First-principles data

Formula  Space group  Theory  Remark  Largest atomic moment [μB]  Magnetisation [T]  Lead of parallel spins over the best other order [meV per magnetic atom]
orthorhombic Co$_{2}$MnO$_{5}$(OH)  Pmn2$_{1}$  r²SCAN  the magnetic order is undecided  2.38  0.00  -15